Calculated properties

compound; space group; method; lightness (L*); CIE a*; CIE 1976 b* coordinate; CIELAB chroma C*
YPd4Sn; No. 12; r²SCAN; 77; 1; 6; 6
AgTeSe; No. 160; r2SCAN+rVV10; 63; 6; 8; 10
HfCuSi; No. 139; r²SCAN; 75; 0.00; 1; 1
TaNi2Ru; No. 123; r²SCAN; 84; -1; 3; 3
Ba2Ca3Al3Ge4; No. 189; r²SCAN; 70; 0.00; -4; 4
Nb12Al3Sn; No. 47; r²SCAN; 81; 1; 3; 3
Y3Pt5Cu2; No. 127; r²SCAN; 80; 1; 5; 5
SrLaPdGe2; C2/m; r²SCAN; 71; 1; 2; 2
MgNbRu2; No. 225; r²SCAN; 79; 2; -2; 3
SrPt3As; No. 107; r²SCAN; 75; 4; -2; 4
ZrCuSi; No. 62; r²SCAN; 75; 0.00; 3; 3
SrPtCd; No. 62; r²SCAN; 75; 4; -1; 4
NiPtGa; No. 194; r²SCAN; 80; -2; 5; 5
ordered CaGa1.5Al0.5; No. 69; r²SCAN; 75; 7; 13; 15
La3Pd7Ga2; No. 139; r²SCAN; 74; 0.00; 1; 1
ZrRhPdGa; F-43m; r²SCAN; 69; -1; -4; 4
Sr2CaSn8; No. 12; r²SCAN; 81; 0.00; -2; 2
Sc5SbSe5; No. 12; r²SCAN; 59; -2; -7; 7
Sc4HfSb5; No. 71; r2SCAN+rVV10; 72; 0.00; 0.00; 0.00
Pt3Al2; No. 164; r²SCAN; 82; -1; 6; 6
Sc8SnS4; No. 87; r²SCAN; 72; 0.00; 6; 6
Pd6Sn2Se; No. 189; r²SCAN; 79; -1; 5; 5
TaPd6Te; No. 123; r²SCAN; 80; -3; 3; 4
ScMgCuAu; No. 216; r²SCAN; 75; 7; 10; 12
TaNi9Ga2; No. 123; r²SCAN; 83; 2; 4; 5
Li6Ir2Ge; No. 166; r²SCAN; 80; 0.00; 0.00; 0.00
Sr3Ag3Zn8; No. 71; r²SCAN; 87; 3; 2; 4
MoCr4Pt; F-43m; r²SCAN; 84; 0.00; 0.00; 0.00
AgAl4; No. 71; r²SCAN; 92; 0.00; -1; 1
LaCuSi; I41md; r²SCAN; 72; 1; 3; 3
CaPdGe3; No. 10; r²SCAN; 75; 0.00; -1; 1
Sc2Pt2Sn; No. 127; r²SCAN; 80; 1; 6; 6